Task: estimate the PBEsol result for YSc₂GaN₄ in R3m, No. 160.
Answer: directionally averaged hole effective mass (harmonic mean) 0.655 m0, polycrystalline shear modulus in the Voigt-Reuss-Hill approximation 102.2 GPa, Young's modulus (Voigt–Reuss–Hill average) 261.9 GPa, C11 369.3 GPa and C12 132.4 GPa

Task: estimate the MS-PBEl result for GaGeSe in R3̄m, No. 166 (remark: doubtful: the gap is so narrow that the bands may be crossed or inverted).
Answer: calculated energy band gap 0.14 eV

Q: What does SevenNet-l3i5 (machine-learned potential) give for AgSbF₄ in P4/mmm, No. 123?
A: The bulk elastic modulus is 67 GPa.

Q: What does r²SCAN give for InGa2BSb3P in Cm (+2% biaxial strain in the (010) plane, other dimensions held)?
A: The ⟨d_NN⟩ is 2.396 Å, the minimum first-shell distance around In is 2.581 Å and the longest In–neighbour distance in the first coordination sphere is 2.778 Å.

Q: What does LDA give for SnI2 in P3m1?
A: The softest optical mode frequency at q = 0 (negative if unstable) is 19.35 cm-1.

Q: What does HSE06 give for InGaAl₃N₅ in R3m, No. 160?
A: The calculated minimum direct band gap is 2.257 eV.

Task: estimate the SevenNet-l3i5 (machine-learned potential) result for wurtz-stannite Cu₂CdSiSe₄ (uniaxial strain ∥ [010]: +1%).
Answer: softest optical mode frequency at q = 0 (negative if unstable) 40.02 cm-1

Task: estimate the PBEsol result for SrScIr₄ in F4̄3m, No. 216.
Answer: isotropic Poisson ratio (VRH) 0.361, v_L (polycrystal) 4.441 km/s, isotropic aggregate V_S 2.072 km/s and Θ_D (elastic) 267.8 K